crystal; system; method; remark; result
HCOOH adsorbed on β-Si3N4(0001) with 6.0 OH and 6.0 NH per nm²; coverage 0.67 per nm², intact; HSE06-D3//r2SCAN+rVV10; "not checked against measurements; the surface is metastable, as it has a lower form"; Ead (negative values indicate attraction to the surface) -0.71 eV
SiH3Me adsorbed on hydroxylated α-Al2O3(0001), with 15.3 bridging OH per nm²; molecular adsorption, coverage 0.73 nm⁻²; RPBE-D3//r2SCAN+rVV10; not checked against measurements; Ead (negative values indicate attraction to the surface) -0.42 eV
W(NtBu)2(NMe2)2 adsorbed on α-quartz SiO2(0001) with 9.7 geminal silanols per nm²; coverage 0.70 per nm², intact; rev-vdW-DF2//r2SCAN+rVV10; "the same calculation in r2SCAN+rVV10 missed its lab check; at best metastable, as a reacted form is lower in r2SCAN+rVV10"; Ead (negative values indicate attraction to the surface) -0.70 eV
SiMe3(NMe2) adsorbed on Si(111), with one H on each top Si atom; molecular adsorption, coverage 0.87 nm⁻²; RPA@PBEsol//r2SCAN+rVV10; not checked against measurements; Ead (negative values indicate attraction to the surface) -0.26 eV
SiH2Cl2 adsorbed on Si-terminated TaSi2(10-12); -; rev-vdW-DF2; "this method missed its lab check; some starts fell apart, so it may be short-lived"; "adsorption energy, with more negative values meaning stronger binding -0.88 eV; energy of formation from HCl(g), SiH4(g) and H2(g) -2.47 eV"
HNMe2 adsorbed on fluorinated anatase TiO2(101), with 5.2 terminal F and 5.2 bridging F per nm²; coverage 0.86 per nm², intact; rev-vdW-DF2//r2SCAN+rVV10; not checked against measurements; Ead (negative values indicate attraction to the surface) -0.76 eV
C2H2 adsorbed on clean Ge(100)-(2×2), primitive cell, buckled dimers; molecular adsorption, coverage 0.78 nm⁻²; HSE06-D3//r2SCAN+rVV10; the same calculation in r2SCAN+rVV10 missed its lab check; Ead (negative values indicate attraction to the surface) -2.07 eV
CH2 adsorbed on bare NiAl(110); coverage 1.08 per nm², intact; RPBE; the same calculation in r2SCAN+rVV10 missed its lab check; Ead (negative values indicate attraction to the surface) -3.08 eV
NH3 adsorbed on Rh(111) with a precoverage of 7.9 NH nm⁻²; surface cell area 1.01 nm²; rev-vdW-DF2; this method missed its lab check on clean surfaces; adsorption energy, with more negative values meaning stronger binding -0.32 eV
imidazole adsorbed on Si0.5Ge0.5(100)-(2×1), with one H on each dimer atom; molecular adsorption, coverage 0.82 nm⁻²; rev-vdW-DF2//r2SCAN+rVV10; "not checked against measurements; one random arrangement of the alloy"; Ead (negative values indicate attraction to the surface) -0.33 eV
adsorbed HCOOH on clean Cu2O(111); molecular adsorption, coverage 0.81 nm⁻²; rev-vdW-DF2//r2SCAN+rVV10; partly dissociated, with a bond stretched by over 18%; Ead (negative values indicate attraction to the surface) -1.39 eV
HfCl4 adsorbed on fluorinated wurtzite ZnO(0001), with 5.6 bridging F per nm²; coverage 0.92 per nm², intact; ωB97M-V//r2SCAN+rVV10; "not checked against measurements; the slab has an unscreened polarization field; a bond of the surface opens"; Ead (negative values indicate attraction to the surface) -3.04 eV
BH2OCH(CH2N(CH3)2)(CH3) adsorbed on Cu(111); -; rev-vdW-DF2; this method missed its lab check; "adsorption energy, with more negative values meaning stronger binding -0.58 eV; formation energy, gas references BH3, H2O, CH4, NH3 and H2 2.03 eV"
HBr adsorbed on the N-terminated (10-11) surface of ε-TaN; -; r2SCAN+rVV10//rev-vdW-DF2; the same calculation in rev-vdW-DF2 missed its lab check; adsorption energy, with more negative values meaning stronger binding -0.94 eV
Al/Ir-terminated IrAl(110) with adsorbed AlHCl2; -; optB88-vdW//rev-vdW-DF2; "the same calculation in rev-vdW-DF2 missed its lab check; a bond is so stretched that an adsorbate may be little more than its pieces"; "adsorption energy, with more negative values meaning stronger binding -2.97 eV; formation energy (reference species: Al(s), HCl(g), H2(g)) -4.88 eV"
SiH4 adsorbed on Si-terminated MnP-type RhSi(011) (axes b < a < c); -; RPBE//rev-vdW-DF2; the same calculation in rev-vdW-DF2 missed its lab check; adsorption energy, with more negative values meaning stronger binding 0.14 eV
atomic F adsorbed on hydroxylated monoclinic ZrO2(001), with 7.5 bridging OH per nm²; 0.93 adsorbates per nm²; RPBE-D3//r2SCAN+rVV10; "not checked against measurements; a bond of the surface opens"; "Ead (negative values indicate attraction to the surface) -2.46 eV; adsorption energy with respect to 1/2 F2(g) -1.48 eV"
GeH4 on the AlN(0001) surface with 3/4 ML NH2 and 1/4 ML NH3 on the top Al atoms; molecular adsorption, coverage 1.00 nm⁻²; ωB97M-V//r2SCAN+rVV10; "not checked against measurements; the slab has an unscreened polarization field"; Ead (negative values indicate attraction to the surface) -0.25 eV
WF6 on the GaN(0001) surface with 3/4 ML NH2 and 1/4 ML NH3 on the top Ga atoms; molecular adsorption, coverage 0.95 nm⁻²; r2SCAN+rVV10; "not checked against measurements; the gap nearly closes, so it's sensitive to the cell and method; the slab has an unscreened polarization field"; Ead (negative values indicate attraction to the surface) -0.33 eV
HfCl4 adsorbed on hydroxylated MgO(111), with 13.1 bridging OH per nm²; molecular adsorption, coverage 1.09 nm⁻²; HSE06-D3//r2SCAN+rVV10; not checked against measurements; Ead (negative values indicate attraction to the surface) -2.97 eV
CF3 on the bare tungsten (110) surface; molecular adsorption, coverage 0.88 nm⁻²; rev-vdW-DF2; "the same calculation in r2SCAN+rVV10 missed its lab check; at best metastable, as a reacted form is lower in r2SCAN+rVV10"; Ead (negative values indicate attraction to the surface) -2.52 eV
Al(CH3CH(CH2)CH3)F2 bound to the Al termination of γ-TiAl(110); -; rev-vdW-DF2; this method missed its lab check; "adsorption energy, with more negative values meaning stronger binding -2.04 eV; formation energy relative to Al(s), CH4(g), HF(g) and H2(g) -2.16 eV"
AlH2(CH3CH(CH3)O)* on Al-terminated Al3Ti(110); -; r2SCAN+rVV10//rev-vdW-DF2; the same calculation in rev-vdW-DF2 missed its lab check; "adsorption energy, with more negative values meaning stronger binding -2.66 eV; formation energy relative to Al(s), CH4(g), H2O(g) and H2(g) -0.07 eV"
SiMeCl3 adsorbed on bare Mo(110); molecular adsorption, coverage 0.89 nm⁻²; r2SCAN+rVV10; "this method missed its lab check; at best metastable, as a reacted form is lower in r2SCAN+rVV10"; Ead (negative values indicate attraction to the surface) -0.81 eV
BuSH adsorbed on a free monolayer of MoS2; coverage 0.72 per nm², intact; r2SCAN+rVV10; not checked against measurements; Ead (negative values indicate attraction to the surface) -0.48 eV
Ni(Me-amd)2 adsorbed on Si-terminated NiSi2(111); Me-amd: N,N'-dimethylacetamidinate; optB88-vdW//rev-vdW-DF2; the same calculation in rev-vdW-DF2 missed its lab check; "adsorption energy, with more negative values meaning stronger binding -4.10 eV; formation energy relative to Ni(s), CH4(g), NH3(g) and H2(g) 6.11 eV"
SiMe2(NMe2)2 adsorbed on hydroxylated monoclinic HfO2(-111), with 2.3 terminal OH, 2.3 bridging OH and 2.3 H2O per nm²; coverage 0.76 per nm², intact; ωB97M-V//r2SCAN+rVV10; not checked against measurements; Ead (negative values indicate attraction to the surface) -0.91 eV
atomic F adsorbed on a free sheet of graphene; 0.77 adsorbates per nm²; RPBE-D3//r2SCAN+rVV10; not checked against measurements; "Ead (negative values indicate attraction to the surface) -1.53 eV; adsorption energy with respect to 1/2 F2(g) -0.55 eV"
RuCp2 adsorbed on Ru(0001), with a full layer of H in fcc hollows; molecular adsorption, coverage 0.99 nm⁻²; rev-vdW-DF2; not checked against measurements; Ead (negative values indicate attraction to the surface) -0.51 eV
AlH3(NMe3) adsorbed on bare NiSi(010), in the setting Pnma, whose b is the shortest axis; coverage 0.89 per nm², intact; r2SCAN+rVV10; "not checked against measurements; the thin slab distorts; the surface is metastable, as it has a lower form; at best metastable, as a reacted form is lower in r2SCAN+rVV10"; Ead (negative values indicate attraction to the surface) -2.44 eV
HfCl4 adsorbed on a free monolayer of h-BN; coverage 0.74 per nm², intact; HSE06-D3//r2SCAN+rVV10; not checked against measurements; Ead (negative values indicate attraction to the surface) -0.52 eV
SiCl3OH adsorbed on Mo/Si-terminated tetragonal MoSi2(110); -; r2SCAN+rVV10//rev-vdW-DF2; the same calculation in rev-vdW-DF2 missed its lab check; "adsorption energy, with more negative values meaning stronger binding -1.57 eV; formation energy referenced to gas-phase H2O, SiH4, HCl and H2 -5.06 eV"